Simulation summary

1. Cd2SnO4 (space group Pbam), +1.5% uniaxial strain along [001]: DD-RSH-CAM calculated band gap 3.05 eV
2. Ag1 Al4 Mg1 (space group C2/m), +1.6% (001) biaxial strain: HSE06 hybrid DFT calculated band gap 0.00 eV
3. Cu2 Nb1 (space group P6/mmm), lattice parameters set to NbAu2 values: HSE06 hybrid DFT calculated band gap 0.00 eV
4. Cu1 In1 (space group P63/mmc), external pressure of 10 GPa: HSE06 hybrid DFT calculated band gap 0.00 eV
5. fergusonite lutetium orthoniobate (space group C2/c), [100] axis strained by +2.4%, remaining dimensions unchanged: HSE06 hybrid DFT calculated band gap 5.31 eV
6. wurtzite cadmium(II) sulfide (space group P63mc), [1-100] axis strained by -2.25%, remaining dimensions unchanged: HSE06 hybrid DFT calculated band gap 2.18 eV; vs expt.: unstrained CdS (P63mc): band gap = 2.41 eV
7. Cs1 Li1 Na1 Sb1 (space group R3m): OFR2 calculated band gap 0.38 eV
8. KAg2YCl6 (space group R-3): r2SCAN0 calculated band gap 5.85 eV
9. Al2 Ga1 P3 (space group I-4m2), external pressure of 2 GPa: GGA-PBEsol calculated band gap 1.40 eV
10. α-gallium mononitride, +4.5% [1-100]/[11-20] shear strain: HISS calculated band gap 4.09 eV; vs expt.: unstrained GaN (2H, P63mc): band gap = 3.44 eV (direct)
11. Ba1 Pd1 Si3 (space group Fmm2): HISS calculated band gap 0.00 eV
12. Mg1 Te3 Zn2 (space group Cmc21): HISS+SOC calculated band gap 2.58 eV
13. Hf2 S2 Se4 Zr1 (space group P3m1), lattice parameters set to ZrPt2S2Se4 values: HSE06+D3(BJ) calculated band gap 0.00 eV
14. C1 Li1 Ti2 (space group Cm): HSE06 hybrid DFT calculated band gap 0.00 eV
15. ordered Hg0.25Mg0.75Se0.75Te0.25 (space group P3m1), -1.2% (11-20) biaxial strain: vdW-DF-cx calculated band gap 0.52 eV
16. CaAl2Si2O8 (CAS2) (space group P-3): r2SCAN0 calculated band gap 7.94 eV
17. Au1 Ca2 Sb1 (space group Fm-3m): GLLB-SC calculated band gap 0.86 eV
18. Pd3 Se2 (space group R32), external pressure of 2.5 GPa: HSE06 hybrid DFT calculated band gap 0.00 eV
19. hexagonal GeSb4Te7 (space group P-3m1), +2.4% uniaxial strain along [1-100], other dimensions held: r2SCAN+rVV10 calculated band gap 0.30 eV; vs expt.: GeSb4Te7 (amorphous): optical gap = 0.5 eV (film, optical transmission)
20. C3 Mo2 Ta1 (space group P-6m2): AM05 calculated band gap 0.00 eV
21. Al2 Ni1 Ti1 (space group Cmcm): HSE06 hybrid DFT calculated band gap 0.00 eV
22. CdSiAs2 (space group I-42d), on the lattice of ZnSiAs2: DD-r2SCANH calculated band gap 1.93 eV; vs expt.: unstrained CdSiAs2 (chalcopyrite, I-42d): band gap = 1.55 eV (at Γ)
23. Ag1 Au4 Sb3 Sr2 (space group P-4m2): r2SCAN meta-GGA calculated band gap 0.00 eV
24. Sc3Sn (space group P63/mmc): r2SCAN+rVV10 calculated band gap 0.00 eV